{"compound": "TiNiAl", "space_group": "Imma", "system": "(112) surface", "method": "DFT-r2SCAN", "surface formation energy [J m-2]": 2.2}
{"compound": "triclinic Ag4Na20Ge7TeSe28", "space_group": "P1, No. 1", "method": "HSEsol", "calculated bandgap energy [eV]": 2.1}
{"compound": "triclinic Ga2Mn(1-10) surface", "space_group": "P-1, No. 2", "method": "DFT-r2SCAN", "surface formation energy [J m-2]": 0.9}
{"compound": "triclinic K2S3O10", "space_group": "P-1, No. 2", "method": "r²SCAN+rVV10", "mean surface energy of the equilibrium morphology [J m-2]": 0.22, "relative area of the most exposed facet family in the Wulff construction [%]": 20, "particle flatness (Wulff model)": 1.31, "elongation of the equilibrium crystal habit": 1.16, "Wulff shape sphericity Ψ": 0.89, "formation energy of a 5-nanometer particle [eV atom⁻¹]": -1.645}
{"compound": "orthorhombic VPaO5", "space_group": "Pnma, No. 62", "method": "DFT-r2SCAN", "ρ [g/cm^3]": 5.10, "E_compound − E_competing phases [meV per atom]": -16, "cohesive energy (E_coh) [eV atom⁻¹]": 6.78}
{"compound": "tetragonal CdMg4S5(130) surface", "space_group": "I-4, No. 82", "method": "r²SCAN+rVV10", "surface formation energy [J m-2]": 0.9}
{"compound": "FeSbO3", "space_group": "R-3", "system": "(0001) surface", "method": "r²SCAN+U", "surface formation energy [J m-2]": 0.0}
{"compound": "K3Sc4Te8", "space_group": "R-3m", "system": "(01-15) surface", "method": "r²SCAN+rVV10", "surface formation energy [J m-2]": 0.5}
{"compound": "orthorhombic RuSn2Zr12AlO32", "space_group": "Fmm2, No. 42", "method": "DFT-r2SCAN", "bulk modulus K [GPa]": 176}
{"compound": "rhombohedral Pd7Te2", "space_group": "R-3, No. 148", "method": "DFT (LDA)", "shear modulus G [GPa]": 31, "E-modulus [GPa]": 87}
{"compound": "Ba3Sr3Be2O8", "space_group": "C2", "method": "an optimally tuned hybrid (PBE-based)", "tuned short-range Hartree–Fock exchange fraction [%]": 25.3, "Wannier spread Ω of the orbital used for tuning [Å²]": 1.51}
{"compound": "SrLaMgTaO6", "space_group": "Pc", "system": "(010) surface", "method": "DFT-r2SCAN", "ionization potential (IP) [eV]": 6.0}
{"compound": "trigonal Cu2Pt13Ni3(0001) surface", "space_group": "P31m, No. 157", "method": "RPBE", "remark": "on the second side of (0001), next to Pt", "dissociative adsorption barrier of gas-phase O2 (RPBE) [eV]": 0.71, "O2 dissociation TS energy (RPBE) [eV]": 0.71, "RPBE energy of O2 fragments coadsorbed on neighboring sites [eV]": -0.83}
{"compound": "monoclinic AlTeF7", "space_group": "C2/m, No. 12", "method": "r²SCAN+rVV10", "calculated bandgap energy [eV]": 5.8}
{"compound": "tetragonal Ni4Si", "space_group": "I4/m, No. 87", "method": "DFT-r2SCAN", "ρ [g/cm^3]": 8.39, "E_compound − E_competing phases [meV per atom]": 58, "cohesive energy (E_coh) [eV atom⁻¹]": 4.93, "density of states at the Fermi level [per eV per atom]": 0.88}
{"compound": "monoclinic OsNbTi4(11-2) surface", "space_group": "C2/m, No. 12", "method": "DFT-r2SCAN", "surface formation energy [J m-2]": 2.2}